{"formula": "S-MgCuAl2", "case": "(001) face, 14.1 Å thick film", "xc": "r²SCAN", "work function Φ [eV]": 4.34}
{"formula": "AgCu2Sn", "sg": "Pmn21", "case": "(100) surface, 8.9 Å film", "xc": "revPBE", "work function Φ [eV]": 4.30}
{"formula": "KTiSe2", "sg": "R3m", "case": "(11-20) surface, 5.6 Å film", "xc": "LDA", "work function Φ [eV]": 3.35}
{"formula": "PdNiInSb", "sg": "Pmn21", "case": "(100) surface, 3.6 Å film", "xc": "optB88-vdW", "work function Φ [eV]": 4.27}